MgCu2-type CeOs2: calculated and measured properties

Band gap
- measured: 0 eV (C15 (MgCu2 type), a metal, no gap)
- calculated, DFT-HSE06: 0.00 eV
- calculated, DFT-PBE: 0.00 eV
- calculated, DFT-r2SCAN: 0.00 eV